At the r2SCANh level, ordered Rb$_{0.25}$K$_{0.75}$HgSbTe$_{2.5}$Se$_{0.5}$ [#6] shows a theoretical minimum direct energy gap of 1.55 eV, a density of 5.33 g/cm3 and a formation energy with respect to competing phases of 14 meV/atom.